Within rev-vdW-DF2, F in a subsurface interstitial site of stepped Mo(321) (fluorine overlayer of 5.4 atoms/nm² (3 per cell), most loosely bound atom at its most stable interstitial site 2.15–4.3 Å deep, others left adsorbed) is found to have a greatest distance moved by a host atom under the combined influence of the cell's F atoms of 0.36 Å and a host deformation energy E_def (per cell, all F atoms combined) of 2.29 eV.

the bond scission of adsorbed CH₂NH that gives CH₂* and NH* on the Si-terminated (110) surface of Mo₃Si was studied in r²SCAN+rVV10//rev-vdW-DF2 (remark: the same calculation in rev-vdW-DF2 missed its lab check), where its reaction barrier measured from the adsorbed reactant equals 1.53 eV and its ETS relative to the gas-phase reactant equals -0.25 eV.

RbAu₃Ga₂ (Pnma, no. 62) (structure optimized with r2SCAN, axes chosen so that a > c > b) was studied in LAK + Boltzmann transport with a constant mean free path (remark: the same calculation in r2SCAN missed its lab check; so anisotropic that a polycrystal's value can lie far from the mean), where its ordinary Hall coefficient R0 at 295 K in a weak field parallel to a (negative for electron-like carriers) equals -15.7 ×10⁻¹⁰ m³/C, its ordinary RH at 295 K (H ∥ b, low-field limit, negative if electron-like) equals 20.2 ×10⁻¹⁰ m³/C, its ordinary part of the weak-field Hall coefficient at 295 K for H//c (RH < 0 if electron-like) equals 9.12 ×10⁻¹⁰ m³/C and its low-field ordinary Hall constant at 295 K, averaged over field directions (positive if hole-like) equals 4.53 ×10⁻¹⁰ m³/C.

Within RPA@PBEsol//r²SCAN+rVV10, AlMe3 adsorbed on hydroxylated monoclinic HfO2(001), with 7.6 bridging OH per nm² (molecular adsorbate, areal density 0.95 nm⁻²) (remark: not checked against measurements; counts from the monomer, though the vapour can be largely dimers) is found to have an adsorption energy E_ads (negative = exothermic) of -1.49 eV.

Within RPBE + transition-state theory with r²SCAN vibrations, Re₂Al (I4/mmm, no. 139) (exactly stoichiometric) (remark: the same calculation in r2SCAN missed its lab check on diffusion in compounds; a lower path may exist) is found to have a local Arrhenius slope −kB ∂ln D/∂(1/T) at 300 °C for net-transport, non-tracer D of Al within the basal plane of 5.05 eV, a lg(D⊥c/(cm²/s)) of Al, net-transport non-tracer diffusivity, T = 100 °C of -67.6, a lg(D⊥c/(cm²/s)) of Al, net-transport non-tracer diffusivity, T = 300 °C of -43.9 and a lg(D⊥c/(cm²/s)) of Al, net-transport non-tracer diffusivity, T = 400 °C of -37.3.

Within ωB97M-V//ωB97X-D3(BJ), the gas-phase dissociative ionization e⁻ + AuMe(CNMe) → AuMe⁺ + CNMe + 2 e⁻ (CNMe: methyl isocyanide) (remark: not checked against measurements) is found to have a thermodynamic energy threshold E_thr at 0 K of 11.01 eV.

Within rev-vdW-DF2, the reaction Al(iPr-amd)(C2H5)2* → Al(C2H5)2* + iPr-amd* on Al/Co-terminated CoAl(110) (iPr-amd: N,N'-diisopropylacetamidinate) (remark: this method missed its lab check) is found to have a reaction barrier measured from the adsorbed reactant of 0.05 eV and an ETS relative to the gas-phase reactant of -1.36 eV.

Within r²SCAN+rVV10, the reaction CH3O3S* + H* → MeSO3H at a full inhibitor layer of methanesulfonic acid (bound by MeSO3H + OH* → CH3SO3* + H2O; 3.4 per nm²) on amorphous SiO₂ surface with an OH density of 4.1 nm⁻² (1.45 nm² supercell) (remark: one patch of a glass that a learned potential made; the slab has a lower form) is found to have a dTS(H–O) of the bond formed in the reaction of 1.12 Å, a dTS(O–Si) of the bond formed in the reaction of 1.94 Å, an O–H separation at the saddle point for the bond that breaks of 1.32 Å, an O–Si separation at the saddle point for the bond that breaks of 1.74 Å, a lower bound on the imaginary frequency along the reaction coordinate at the transition state of 228 cm-1 and a zero-point energy change from the reactant state to the transition state of -0.09 eV.

Within transition-state theory on RPBE//r²SCAN+rVV10, the reaction SiHCl3(g) → SiHCl2* + Cl* (dissociative adsorption) at the two atoms of one dimer (bare Si and bare Si) on Si(001)-(2×1):H with one Sn atom in the nearest like top-layer position not directly bonded to the reaction site, which is itself not part of the H coverage (2.36 nm² surface cell) (remark: r2SCAN+rVV10 missed its lab check on barriers) is found to have a log10 of the number of barrier crossings per second per free site from the gas at 1 Torr, 400 °C of -2.8, a log10 of the number of barrier crossings per second per free site from the gas at 1 Torr, 600 °C of -1.8, a log10 of the number of barrier crossings per second per free site from the gas at 1 Torr, 800 °C of -1.2 and a log10 of the number of barrier crossings per second per free site from the gas at 1 Torr, 1000 °C of -0.7.

Within RPBE//rev-vdW-DF2, the reaction Ru(C2H5)Cp(CO)* → Ru(C2H5)(CO)* + (Cp)* on Ru(10-11) (remark: a bond is so stretched that an adsorbate may be little more than its pieces; the barrier may be far too high, as the path may not begin at the reactant's lowest pose; the path may not begin at the reactant's pose) is found to have a reaction barrier measured from the adsorbed reactant of 1.10 eV.

Within r²SCAN on r²SCAN+rVV10 geometries, a surface Ru atom (bonded to H, 6 Al and 4 Ru; level with the adsorbate-free surface's top heavy atom) beside reacted HCl (split into Cl (on Al and Ru) and H (on Ru)) on clean RuAl(110) surface (θ = 1.00 nm⁻²) (remark: other products may be lower) is found to have a Bader atomic charge q(Ru) in the electronic ground state of -1.62 e and a Bader charge on Ru in the core-hole state, including the charge of the hole of -1.48 e.

the gas-phase dissociative ionization e⁻ + ZnMe2(NHMe2) → ZnMe(NHMe2)⁺ + CH3 + 2 e⁻ was studied in r²SCAN-D4//ωB97X-D3(BJ) (remark: not checked against measurements), where its thermodynamic energy threshold E_thr at 0 K equals 7.77 eV.

Al on Si's site next to a vacancy of N in β-Si3N4 (P63/m) (charge -1, spin 1/2, on the N site with 3 Si at a mean 1.73 Å, about Cs symmetry, nucleus: Si with 3 N at 1.75 to 1.76 Å, 3.02 Å from the atom with the most spin) was studied in hybrid DFT (HSE06) (remark: the isotropic part lacks core polarization), where its Si-29 contact hyperfine constant equals -571 MHz and its ²⁹Si anisotropic HFCC A_aniso (A∥ = A_iso + 2A_aniso) equals -31.1 MHz.

Within DFT (r2SCAN), the As interstitial in m-zirconium dioxide is found to have a r_min(As–O), charge state q = +5 of 1.76 Å, a r_min(As–O), charge state q = +3 of 1.75 Å, a r_min(As–O), charge state q = -1 of 1.92 Å and a r_min(As–Zr), charge state q = -3 of 2.49 Å.

Within r²SCAN-D4//PBE0-D3(BJ), the gas-phase reaction SnMe3(nBu) → SnHMe3 + C4H8 (C4H8: 1-butene) (remark: not checked against measurements) is found to have a ΔH_298K for the reaction of 99.4 kJ/mol.

A H–F defect pair (Hᵢ–F_O) in theta-aluminum oxide (most stable geometry for each charge state) was studied in DFT (r2SCAN) (remark: the pair may not be bound; not checked against measurements), where its relaxation volume for q = +2, EF at the VBM equals 4.4 Å^3, its defect relaxation volume in charge state +2 at EF = E_CBM equals 18.8 Å^3, its strain derivative of the defect formation energy, dE_f/dε, for biaxial tension in the (001) plane, q = +2, EF at the VBM equals -101 meV/% and its strain derivative of the defect formation energy under uniaxial tension along [100], charge state +2, Fermi level at the VBM equals -18 meV/%.

A C atom (bonded to 3 H and C; 0.6 Å above the adsorbate-free surface's top heavy atom; one of 2 alike) of intact adsorbed AlEt3 on bare amorphous InGaZnO4 (coverage 0.86 per nm²) was studied in PBEsol ΔSCF on r²SCAN+rVV10 geometries (remark: its lab check passed, but had no case like this; one small patch, and a learned potential made the glass; at best metastable, as a reacted form is lower), where its C 1s binding energy (referenced to the vacuum level of the adsorbate-free surface, calibrated to one measured line) equals 289.66 eV.

Within DFT (r2SCAN), a hydroxyl's O at interstitial H (charge -1; with two electrons trapped on metals) in amorphous Ga-Zn-O with Ga:Zn = 5:1 (remark: such values missed their lab check; a learned potential made the glass; some sites may ionize in a larger cell; some sites include a lasting rearrangement of the glass; most sites are probably less stable than at charge +1) is found to have an absolute value of C_Q(¹⁷O), averaged over 8 sites of 7.05 MHz, a lower end of the range of ¹⁷O C_Q magnitudes across 8 sites of 6.25 MHz, a ¹⁷O NMR quadrupolar coupling magnitude abs(C_Q), highest of 8 sites of 7.92 MHz, a ¹⁷O NQCC (C_Q) magnitude scatter (1σ, N = 8 sites) of 0.61 MHz, a size of the quadrupole coupling C_Q of ¹⁷O (mean over the 4 sites where it's bonded to 2 Ga) of 6.91 MHz and a mean abs(C_Q) of ¹⁷O bonded to 1 Ga and 1 Zn (3 sites) of 7.29 MHz.

The H interstitial in 3C-silicon carbide (F4̄3m, no. 216) (net charge -1 e) was studied in r²SCAN + T-matrix (remark: not checked against measurements; the defect's scattering is probably a little low; a weak resonance can come from the cell's size), where its phonon-scattering resonance frequency f_res equals 7.2 THz.

an interstitial N2 molecule in amorphous In-Ga-Zn oxide (In:Ga:Zn = 3:1:2) (at a site beside a void where it rests at charge 0 as an N2 molecule, with N bonded to no metal, and N bonded to no metal, Fermi level at the conduction band minimum, against N2 gas) was studied in HISS (remark: a learned potential made the glass; not checked against measurements; without dispersion; one site in one model), where its defect formation energy, q = 0 equals 0.77 eV.

Within PBEsol (partly with r²SCAN force constants) + T-matrix and Boltzmann transport, B-site Sb in boron nitride (BN) (F4̄3m, no. 216) (charge state +1, 1 unpaired electron, free-carrier scattering neglected, defect concentration 1 × 10²⁰ cm⁻³) (remark: the same calculation in r2SCAN missed its lab check on dopants that give free carriers; the defect's scattering is probably a little low; leaves out scattering by the defect's spin or reorientation; from a small supercell, whose images affect the defect strongly) is found to have a suppression of the phonon thermal conductivity at 300 K of 70 % and an extra thermal resistivity at T = 300 K of 2.7 m K/kW.

the Σ27 (115)[1-10] symmetric tilt grain boundary in rock-salt HfN was studied in LAK + Landauer transport (remark: the same calculation in r2SCAN missed its lab check on pure metals' clean boundaries), where its resistance–area product (RA) equals 2.19 fΩ m², its R̄ equals 70.6 % and its G/A (Landauer) equals 0.3224 ×10¹⁵ S/m².

Within HSE06 on r²SCAN geometries, Au substituting for Si at the 30° Shockley partial in silicon (Si) (Fd3̄m, no. 227) (Burgers vector 1/6⟨112⟩, line along ⟨110⟩, glide plane (111), core structure: glide set, with its core atoms paired along the line, one defect per 15.4 Å of line) (remark: the same calculation in r2SCAN missed its lab check) is found to have a defect–dislocation interaction energy, attraction counted as positive, Fermi energy 0.16 eV above the valence band edge of 1.28 eV and a defect–dislocation interaction energy, attraction counted as positive, Fermi energy 1.11 eV above the valence band edge of 1.61 eV.

Within a collision-limit estimate on ωB97M(2)//PBE0-D3(BJ), the gas-phase reaction IrCp(CO)(PH3) → IrCp(PH3) + CO (remark: not checked against measurements; a species has a lower, rearranged form) is found to have a log10(k∞,max/s⁻¹) at 200 °C of -15.0, a log10(k∞,max/s⁻¹) at 300 °C of -9.2 and a log10(k∞,max/s⁻¹) at 400 °C of -5.1.

Sr-doped anatase TiO₂ with 1 Sr substituting for Ti and 1 oxygen vacancy per 8 formula units (most stable configuration found, cell and ions fully relaxed, P1 symmetry, ideal anatase axes (a ≤ b), single-domain response at fixed strain, T = 0 K) was studied in DFT (PBEsol) (remark: the same calculation in r2SCAN+rVV10 missed its lab check; the anatase cell is probably only metastable; the anatase cell is partly reconstructed), where its ⟨εs⟩ equals 23.4, its static dielectric constant along a equals 30.0, its total (electronic + ionic) dielectric constant along b equals 18.4 and its static permittivity εc equals 21.7.

Within DFT (r2SCAN), Zr on Ni's site in NiAl (Pm-3m) is found to have a defect relaxation volume (216-site supercell) of 17.7 Å^3, a shortest defect–Al distance of 2.68 Å and a Bader charge of the Zr defect atom of 0.85 e.

Within r²SCAN with semicore states, an O atom (bonded to 3 In at 2.06 to 2.25 Å) in amorphous In-Ga-Zn-O (In:Ga:Zn = 4:2:3) (defect-free, melt-quenched sample 5) (remark: such values missed their lab check; a learned potential made the glass) is found to have an electric quadrupole coupling constant C_Q of the O-17 nucleus of -3.19 MHz.

Within DD-PBE0 + transition-state theory with r²SCAN prefactors, H_i in a-In-Ga-Zn-O (In:Ga:Zn = 2:1:1) (averaged over sites) (remark: a learned potential made the glass; not checked against measurements; only 8 of 32 sites gave a value; in r2SCAN it would probably ionise first at some sites; a larger cell would probably lower r2SCAN's barrier at most sites) is found to have a lg(k/s⁻¹) at 100 °C of the lowest-barrier reaction turning metal-bound H into hydroxyl, q = -1 of -1.5, a lg(k/s⁻¹) at 250 °C of the lowest-barrier reaction turning metal-bound H into hydroxyl, q = -1 of 2.7 and a lg(k/s⁻¹) at 400 °C of the lowest-barrier reaction turning metal-bound H into hydroxyl, q = -1 of 5.0.

Within ωB97M-V//ωB97X-D3(BJ), the gas-phase dissociation Ti(NMe2)2(OH)2 → Ti(NMe2)(OH)2 + NMe2 (remark: not checked against measurements) is found to have a bond dissociation energy (BDE) at 0 K of 2.92 eV.

Vacancy-trapped carbon in copper (Cu) (Fm3̄m, no. 225) (C 5-fold coordinated to Cu, vacancy creation included, relative to C in diamond) was studied in PBEsol on rescaled r²SCAN geometries (remark: not checked against measurements), where its E_sol (no ZPE) equals 3.71 eV.

MoO2Cl2 adsorbed on a full inhibitor layer of 3-hexyne (bound by hexyne + H* → C6H11*; 2.7 per nm²) on amorphous TiO₂ surface with an OH density of 4.1 nm⁻² (1.46 nm² supercell, gas pressure 10 Pa) was studied in transition-state theory on rev-vdW-DF2//r²SCAN+rVV10 (remark: not checked against measurements; one patch of a glass that a learned potential made; with estimated vibrations), where its log10(equilibrium coverage) of the molecularly adsorbed species at 400 °C, as a fraction of sites and with reactions neglected equals -9.3.

The reaction Hf(OtBu)4 → Hf(OtBu)3* + OtBu* (with further changes of bonds; Hf(OtBu)4 = tetrakis(tert-butoxo)hafnium) on Cu₂O(100) surface bearing 5.6 bridging OH groups per nm², representing the native oxide of copper (1.43 nm² supercell) was studied in rev-vdW-DF2//r²SCAN+rVV10 (remark: not checked against measurements; other bonds change too), where its reaction energy from the separated reactants to the adsorbed products, with the surface annealed equals -0.95 eV.